First-principles data

PET-OMat-S (machine-learned potential) gives fluorite TiO2 in Fm-3m an incompressibility of 244 GPa. In the lab, TiO2 (phase not stated) shows a bulk modulus of 208 GPa.

PET-OMAD-S (machine-learned potential) gives Al4 B1 P5 in R3m, #160 (remark: without LO-TO splitting) a top zone-centre optical mode of 699 cm-1.